Simulation summary

Q: What does DFT (PBE) give for tetragonal intermetallic VGa3 in I4/mmm?
A: The magnetic moment per atom is 0.00 Bohr magnetons per atom.

Q: What does r2SCAN meta-GGA give for tetragonal Ba2CaH2Te2 in I4/mmm?
A: The magnetic moment per atom is 0.00 Bohr magnetons per atom.

Q: What does r2SCAN meta-GGA give for LiCoAs in F-43m?
A: The magnetic moment per atom is 0.00 Bohr magnetons per atom.

Q: What does r2SCAN+rVV10 give for monoclinic PdSe2?
A: The magnetic moment per atom is 0.00 Bohr magnetons per atom.